Relaxed structures from a DFT study of MoCl5 adsorbed on Mo(321) precovered with 10.8 O per nm²

They can include metastable forms and reference structures, such as a clean host or a free molecule. Learned potentials proposed many of the starting structures, and made any amorphous part.

A slab (Cl5Mo67O12), relaxed in rev-vdW-DF2 with the first 30 atoms held:
84
Lattice="9.9571 0 0 -1.9914 11.1768 0 0 0 25" pbc="T T F"
Mo 0 0 6
Mo 7.966 1.863 6
Mo 5.974 3.726 6
Mo 3.983 5.588 6
Mo 1.991 7.451 6
Mo 0 9.314 6
Mo 2.987 0.532 6.841
Mo 0.996 2.395 6.841
Mo 8.961 4.258 6.841
Mo 6.97 6.121 6.841
Mo 4.978 7.983 6.841
Mo 2.987 9.846 6.841
Mo 5.974 1.065 7.683
Mo 3.983 2.927 7.683
Mo 1.991 4.79 7.683
Mo 0 6.653 7.683
Mo 7.966 8.516 7.683
Mo 5.974 10.379 7.683
Mo 8.961 1.597 8.525
Mo 6.97 3.46 8.525
Mo 4.978 5.322 8.525
Mo 2.987 7.185 8.525
Mo 0.996 9.048 8.525
Mo -0.996 10.911 8.525
Mo 3.983 0.266 9.366
Mo 1.991 2.129 9.366
Mo 0 3.992 9.366
Mo 7.966 5.854 9.366
Mo 5.974 7.717 9.366
Mo 3.983 9.58 9.366
Mo 6.956 0.795 10.18
Mo 4.963 2.667 10.18
Mo 2.984 4.529 10.161
Mo 0.982 6.413 10.189
Mo -0.99 8.259 10.208
Mo 6.991 10.114 10.203
Mo 0 1.315 11.05
Mo 7.967 3.192 11.024
Mo 5.981 5.052 11.044
Mo 3.993 6.925 11.047
Mo 1.999 8.793 11.078
Mo 0.018 10.637 11.112
Mo 4.975 0.032 11.938
Mo 2.962 1.891 11.919
Mo 0.978 3.758 11.895
Mo 8.935 5.624 11.889
Mo 6.978 7.468 11.932
Mo 4.973 9.324 11.898
Mo 7.975 0.49 12.694
Mo 6.012 2.391 12.691
Mo 3.991 4.226 12.712
Mo 2.05 6.083 12.676
Mo 0.051 8.017 12.827
Mo 8.011 9.779 12.8
Mo 0.941 1.223 13.611
Mo 8.926 3.051 13.571
Mo 6.918 4.892 13.612
Mo 4.961 6.754 13.615
Mo 3.001 8.659 13.642
Mo 0.958 10.494 13.663
O 7.222 1.635 14.221
O 5.207 3.476 14.226
O 3.243 5.364 14.21
O 1.253 7.077 14.229
O 7.212 11.001 14.215
Mo -0.169 5.54 14.301
Mo 1.827 3.721 14.545
Mo 7.714 7.452 14.539
Mo 5.738 9.373 14.482
Mo 5.882 0.167 14.59
Mo 3.86 1.944 14.554
O 0.299 2.529 15.017
O 8.346 4.322 14.992
O 4.37 8.018 15.029
O 6.257 6.119 15.055
Mo -0.443 9.131 15.598
Cl 1.897 0.388 15.752
Cl 2.03 9.391 15.751
O 5.006 1.229 15.916
O 2.95 3.166 15.883
O 4.92 10.478 15.89
Cl -0.623 6.741 16.364
Cl 7.209 8.95 16.44
Cl -0.076 9.361 17.965

A slab (Cl5Mo67O12), relaxed in rev-vdW-DF2 with the first 30 atoms held:
84
Lattice="9.9571 0 0 -1.9914 11.1768 0 0 0 25" pbc="T T F"
Mo 0 0 6
Mo 7.966 1.863 6
Mo 5.974 3.726 6
Mo 3.983 5.588 6
Mo 1.991 7.451 6
Mo 0 9.314 6
Mo 2.987 0.532 6.841
Mo 0.996 2.395 6.841
Mo 8.961 4.258 6.841
Mo 6.97 6.121 6.841
Mo 4.978 7.983 6.841
Mo 2.987 9.846 6.841
Mo 5.974 1.065 7.683
Mo 3.983 2.927 7.683
Mo 1.991 4.79 7.683
Mo 0 6.653 7.683
Mo 7.966 8.516 7.683
Mo 5.974 10.379 7.683
Mo 8.961 1.597 8.525
Mo 6.97 3.46 8.525
Mo 4.978 5.322 8.525
Mo 2.987 7.185 8.525
Mo 0.996 9.048 8.525
Mo -0.996 10.911 8.525
Mo 3.983 0.266 9.366
Mo 1.991 2.129 9.366
Mo 0 3.992 9.366
Mo 7.966 5.854 9.366
Mo 5.974 7.717 9.366
Mo 3.983 9.58 9.366
Mo 6.958 0.797 10.189
Mo 4.963 2.676 10.202
Mo 2.996 4.531 10.171
Mo 1.018 6.388 10.208
Mo -0.996 8.242 10.178
Mo 6.967 10.114 10.177
Mo 0.004 1.327 11.031
Mo 7.951 3.185 11.027
Mo 5.969 5.061 11.075
Mo 4.003 6.942 11.105
Mo 2.021 8.773 11.057
Mo 0.028 10.64 11.067
Mo 4.973 0.011 11.934
Mo 2.981 1.911 11.902
Mo 0.966 3.726 11.88
Mo 8.934 5.608 11.909
Mo 6.968 7.491 11.932
Mo 4.981 9.343 11.962
Mo 8.02 0.525 12.706
Mo 5.965 2.343 12.745
Mo 4.009 4.301 12.749
Mo 2.064 6.028 12.674
Mo 0.035 7.953 12.705
Mo 8.042 9.818 12.688
Mo 0.944 1.188 13.591
Mo 8.886 3.043 13.559
Mo 6.902 4.911 13.605
Mo 0.968 10.537 13.576
Mo 2.894 8.555 13.654
Mo 4.932 6.905 13.81
O 7.137 1.551 14.227
O 5.235 3.54 14.238
O 1.31 7.168 14.177
O -0.687 9.1 14.206
O 7.363 11.009 14.212
Mo -0.137 5.569 14.372
Mo 3.809 1.902 14.528
Mo 1.721 3.612 14.547
Mo 7.832 7.431 14.523
Mo 5.962 9.466 14.497
Mo 3.777 11.15 14.631
O 2.342 0.609 15.008
O 0.22 2.426 15.016
O 8.36 4.317 14.981
O 6.391 6.169 15.046
O -0.834 6.721 15.734
O 2.963 3.261 15.819
Cl 2.091 9.539 15.85
O 4.979 1.245 15.854
Cl 3.68 6.269 15.913
Mo 4.282 8.571 16.135
Cl 5.298 10.851 16.513
Cl 6.854 8.361 16.605
Cl 4.024 8.396 18.461

A slab (Mo66O12), relaxed in rev-vdW-DF2 with the first 30 atoms held:
78
Lattice="9.9571 0 0 -1.9914 11.1768 0 0 0 25" pbc="T T F"
Mo 0 0 6
Mo 7.966 1.863 6
Mo 5.974 3.726 6
Mo 3.983 5.588 6
Mo 1.991 7.451 6
Mo 0 9.314 6
Mo 2.987 0.532 6.841
Mo 0.996 2.395 6.841
Mo 8.961 4.258 6.841
Mo 6.97 6.121 6.841
Mo 4.978 7.983 6.841
Mo 2.987 9.846 6.841
Mo 5.974 1.065 7.683
Mo 3.983 2.927 7.683
Mo 1.991 4.79 7.683
Mo 0 6.653 7.683
Mo 7.966 8.516 7.683
Mo 5.974 10.379 7.683
Mo 8.961 1.597 8.525
Mo 6.97 3.46 8.525
Mo 4.978 5.322 8.525
Mo 2.987 7.185 8.525
Mo 0.996 9.048 8.525
Mo -0.996 10.911 8.525
Mo 3.983 0.266 9.366
Mo 1.991 2.129 9.366
Mo 0 3.992 9.366
Mo 7.966 5.854 9.366
Mo 5.974 7.717 9.366
Mo 3.983 9.58 9.366
Mo 6.968 0.804 10.193
Mo 4.968 2.674 10.214
Mo 2.992 4.518 10.194
Mo 1.014 6.387 10.203
Mo -0.982 8.25 10.184
Mo 6.975 10.118 10.182
Mo 7.959 3.193 11.041
Mo 0.02 1.336 11.061
Mo 5.966 5.051 11.088
Mo 4.002 6.927 11.061
Mo 2.024 8.764 11.076
Mo 0.025 10.651 11.078
Mo 4.971 0.017 11.909
Mo 0.982 3.735 11.905
Mo 8.948 5.58 11.903
Mo 6.96 7.474 11.944
Mo 4.982 9.354 11.882
Mo 2.994 1.918 11.965
Mo 8.049 0.569 12.715
Mo 2.058 6.012 12.716
Mo -0.018 7.92 12.727
Mo 8.033 9.837 12.699
Mo 6.026 2.377 12.768
Mo 4.021 4.304 12.791
Mo 0.941 1.179 13.638
Mo 8.882 3.044 13.609
Mo 4.963 6.885 13.613
Mo 2.866 8.502 13.581
Mo 0.95 10.455 13.561
Mo 6.922 4.965 13.663
O 7.351 1.74 14.223
O 1.302 7.173 14.24
O -0.732 9.085 14.23
O 7.27 10.94 14.249
O 5.247 3.516 14.281
Mo 5.782 9.364 14.285
Mo 3.804 10.949 14.309
Mo -0.168 5.593 14.388
Mo 1.739 3.599 14.529
Mo 3.862 1.836 14.555
Mo 7.801 7.51 14.579
O 2.388 0.52 15.009
O 8.343 4.354 15.029
O 0.236 2.43 15.06
O 6.264 6.311 15.055
O 5.045 0.829 15.694
O 3.001 3.183 15.789
O -0.975 6.792 15.789
